* CaCu2As2 in P4/nmm, (100) facet, 6.2 Å thick: WC (remark: doubtful: it includes the strain energy of another functional's geometry) surface formation energy 0.97 J m⁻²
* FeSi-type RuSi, niobium substitutional on ruthenium (NbRu), site fraction 1/16: optB88-vdW (remark: doubtful: it includes the strain energy of another functional's geometry) energy of substitution 0.76 eV
* HfMn2O3 in P-62c: HSE03 magnetic moment 1.35 μ_B/atom
* YCu2Si2 in I4/mmm, (100) facet, 5.9 Å thick: LDA (remark: doubtful: it includes the strain energy of another functional's geometry) surface formation energy 1.97 J m⁻²
* Zr5Si2As in Fmmm, neutral silicon self-interstitial (Si_i), 32-atom host supercell: TASK density of states N(E) averaged over approximately EF ± 0.4 eV 0.599 states/eV per atom
* MgCd2Zn4S7 in Cm, arsenic substitutional on sulfur (AsS) (site 6 of 7), site fraction 1/14: rVV10 calculated widest gap in the density of states around EF 0.952 eV, calculated E_LUMO − E_HOMO 0.000 eV
* Rb2VCl5Br in I4mm, In substituting for V, 1 in 4: r2SCAN total spin moment per cell 2 μB
* NbPt8 in I4/mmm, (001) facet, 5.9 Å thick: r2SCAN mean nearest-neighbour (NN) spacing 2.712 Å, slab thickness between the outermost nuclei 3.915 Å, min. internuclear distance 2.681 Å